{"formula": "MgZnO₂ (magnesium zinc oxide)", "sg": "Pmc2₁", "case": "Arᵢ, an ordered alloy", "xc": "r2SCAN", "remark": "the guest may have taken a host atom's site", "Bader charge of the Ar atom in charge state +2 [e]": -0.04}
{"formula": "ceria (CeO₂)", "sg": "Fm3̄m", "case": "Arᵢ", "xc": "r2SCAN", "remark": "the guest may have taken a host atom's site", "Bader charge of the Ar atom in charge state +2 [e]": -0.01}